Calculated properties

1. ZrNi2Cu in I4/mmm: r2SCAN+rVV10 average DOS within approximately ±0.2 eV of the Fermi level 0.397 states/eV per atom, average band velocity magnitude at E_F 4.637 10⁵ m/s
2. NbRu3Ni2Al4 in Amm2: DFT-PBEsol average DOS within approximately ±0.2 eV of the Fermi level 0.524 states/eV per atom, isotropic shear modulus μ (Hill approximation) 97.31 GPa, VRH Young's modulus 252.4 GPa, ν_H 0.297, speed of sound (longitudinal, polycrystalline) 6.562 km/s, polycrystalline transverse sound velocity 3.526 km/s
3. NbAu2Ag in P4/mmm: rMS-RPBEl average DOS within approximately ±0.2 eV of the Fermi level 0.582 states/eV per atom, average band velocity magnitude at E_F 6.018 10⁵ m/s
4. TaSnPtS6 in Cm, sheet, 1 layer: SOGGA average DOS within approximately ±0.2 eV of the Fermi level 0.395 states/eV per atom